DFT results

| Compound | System | Theory | Remark | Quadrupole coupling C_Q of ⁷¹Ga [MHz] | Field-gradient asymmetry η |
|---|---|---|---|---|---|
| low-density amorphous structure of InGaZnO₄ at 5.24 grams per cubic centimetre | Ga atom (bonded to 4 O; 3.29 Å from the defect) at an O vacancy (charge 0; the missing O was bonded to 1 In and 2 Zn; nearest metals In at 1.7 Å, Zn at 1.7 Å, Zn at 2.9 Å, Ga at 3.1 Å and Ga at 3.3 Å) | DFT-r2SCAN | such values missed their lab check; a learned potential made the glass | -9.6 | 0.64 |